amorphous InGaZnO4 (cooled at 270 K/ps), O atom (bonded to 1 In and 3 Zn; 2.95 Å from the defect) at an O vacancy holding one H (charge -1; as H on metal; the missing O was bonded to 1 In, 1 Ga and 2 Zn; nearest metals Ga at 1.9 Å, In at 2.2 Å, Zn at 2.2 Å, Zn at 2.7 Å and Zn at 3.6 Å); DFT (r2SCAN) (remark: such values missed their lab check; a learned potential made the glass; it may ionize in a larger cell; metals trap two of the electrons, and in HSE06 such forms are almost never as stable as charge +1); ¹⁷O quadrupolar coupling constant C_Q 1.24 MHz; EFG asymmetry parameter η 0.23